Simulation summary

Compound; Case; Theory; Result
monoclinic (P21/c) ZrO2 with Y on 12.5% of the cation sites and compensating vacancies on 3.12% of the O sites, with the dopants filling adjacent cation planes in turn, normal to the polar phase's a axis; unstrained Zr28Y4O62 supercell; r2SCAN+rVV10; "mean Bader charge of Y 2.23 e; mean Bader charge of Zr 2.68 e; mean Bader charge of O -1.35 e"
Y- and Ta-codoped o-ZrO2 (Pca2₁), Y at 6.25% and Ta at 6.25% of the cation sublattice; in-plane cell vectors of the polar phase's (001) plane scaled by +2% biaxial strain, own orientation of lowest energy, one special quasi-random Zr28Y2Ta2O64 cell; r2SCAN+rVV10; "mean Bader charge of Y 2.26 e; mean Bader charge of Zr 2.69 e; mean Bader charge of Ta 3.03 e; mean Bader charge of O -1.34 e"
yttrium-doped Hf0.5Zr0.5O2, antipolar orthorhombic phase (Pbca), 6.25% of cation sites doped, 1.56% of oxygen sites vacant as compensation; in-plane cell vectors of the polar phase's (001) plane scaled by 0% biaxial strain, own orientation of lowest energy, one special quasi-random Hf15Zr15Y2O63 cell; r2SCAN+rVV10; "mean Bader charge of Y 2.24 e; mean Bader charge of Hf 2.73 e; mean Bader charge of Zr 2.69 e; mean Bader charge of O -1.36 e"
monoclinic P21/c ZrO2 with 6.25% cation-site Y doping and 1.56% of O sites vacant for charge compensation; in-plane cell vectors of the polar phase's (001) plane scaled by -3% biaxial strain, own orientation of lowest energy, one special quasi-random Zr30Y2O63 cell; r2SCAN+rVV10; "mean Bader charge of Y 2.23 e; mean Bader charge of Zr 2.67 e; mean Bader charge of O -1.34 e"
Y/Ta co-substituted Hf0.5Zr0.5O2 (monoclinic, P21/c) with cation fractions of 6.25% and 6.25%, respectively; in-plane cell vectors of the polar phase's (001) plane scaled by +2% biaxial strain, own orientation of lowest energy, one special quasi-random Hf14Zr14Y2Ta2O64 cell; r2SCAN+rVV10; "mean Bader charge of Y 2.24 e; mean Bader charge of Hf 2.72 e; mean Bader charge of Zr 2.68 e; mean Bader charge of Ta 3.04 e; mean Bader charge of O -1.35 e"